First-principles data

We ran DFT (r2SCAN) on Ba5Ru2O10 in P63/mmc and found that its net magnetic moment μ is 0.00 Bohr magnetons per atom.

When Li₂Ca₅(CO₃)₆·2H₂O (100) in P2₁/c is calculated with r2SCAN+rVV10, the semilocal ionization energy is 3.77 eV and the semilocal electron affinity χ = E_vac − E_C is -1.92 eV.

When intermetallic PaPdGa₄Sn (001) in P4/mmm (sites: 2) is calculated with RPA, on RPBE's structures, the RPA adsorption energy of CO is -0.52 eV.

We ran DFT (r2SCAN) on Ni8 O1 Se15 in P1 and found that its net magnetic moment μ is 0.00 Bohr magnetons per atom.